Computed values

Calculations on the (110) surface of RuRh3 (P4/mmm) (3.8 Å film) with DFT-PBEsol yield a theoretical band gap of 0.00 eV.